DFT results

| compound | space group | method | magnetovolume expansion [%] | unit-cell deformation Σ_M between spin-polarised and non-spin-polarised structures [%] |
|---|---|---|---|---|
| YMnNi | Imma, no. 74 | r²SCAN | 11.38 | 6.80 |
| CdMn6O8 | Fm-3m | r²SCAN | 19.51 | 3.69 |
| Heusler Co2TiGe | - | r²SCAN | 2.10 | 0.40 |
| LiScCl3 | Fddd, no. 70 | r²SCAN | 1.39 | 0.42 |
| vanadium monoxide (VO) | R-3, no. 148 | r²SCAN | 8.91 | 2.05 |
| MnRhAs | Pnma, no. 62 | r²SCAN | 15.57 | 6.67 |